formula & symmetry & theory & result \\
\hline
Ba$_3$Pt$_2$Au & Cmmm & DFT-r2SCAN & optical absorption per unit volume of a small spherical particle in water between 400 and 700 nm 14 μm²/μm³; optical absorption per unit volume of a small spherical particle in water between 700 and 1350 nm 8.7 μm²/μm³ \\
KSrCrO$_4$ & Pnma & r²SCAN+U & average QTAIM atomic volume of K 18.2 Å^3; average QTAIM atomic volume of Sr 16.8 Å^3; average QTAIM atomic volume of Cr 7.4 Å^3; average QTAIM atomic volume of O 16.0 Å^3 \\
Ba$_3$Bi$_2$ & R$\bar{3}$c & r²SCAN+rVV10 & valence-band separation E$_{v1}$ − E$_{v2}$ 0.00 eV \\
Ti4Mn3Cu & Pmmm & DFT-r2SCAN & ρλ along the worst axis 14.2 ×10⁻¹⁶ Ω m²; spin polarization P of the electric current 27 % \\
U$_2$Se$_3$S & C2/m & r²SCAN+rVV10 & distance to the convex hull 35 meV per atom; E$_{coh}$ 5.45 eV atom⁻¹; crystallographic density D$_x$ 7.43 g/cm3; spin-orbit-corrected formation energy per atom -1.586 eV atom⁻¹ \\
Ca$_6$PdO$_8$ & Fm$\bar{3}$m & DFT-r2SCAN & shear modulus 69.6 GPa; elastic modulus 173 GPa; negative ratio of transverse to axial strain 0.25; crystallographic density D$_x$ 3.76 g/cm3; B 113 GPa; A$_U$ 0.12 \\
Ca$_4$Ni$_2$Ga$_3$ & C2/m & DFT-r2SCAN & D(E$_F$) 0.46 per eV per atom \\
YbZnIn & P6$_3$/mmc & DFT-r2SCAN & ω$_p$ 4.87 eV; v$_F$,rms 5.57 ×10⁵ m/s; resistivity–mean free path product (ρλ) 12.2 ×10⁻¹⁶ Ω m²; minimum unscreened plasma frequency 4.09 eV; highest plasma frequency ω$_p$ in any direction 6.15 eV; ρλ product along the best axis 8.34 ×10⁻¹⁶ Ω m² \\